Within r2SCAN-D4//ωB97X-D3(BJ), the gas-phase DEA pathway from NH2Br to H plus a NHBr⁻ ion consisting of weakly bound subunits (remark: not checked against measurements) is found to have a thermochemical threshold at 0 K of 2.21 eV.
Within PBE0-D3(BJ)//ωB97X-D3(BJ), the gas-phase dissociative electron attachment e⁻ + CH2FCH2 → CH2F⁻ + CH2 (parent molecule: 2-fluoroethyl radical) (remark: not checked against measurements) is found to have a thermochemical threshold at 0 K of 4.23 eV.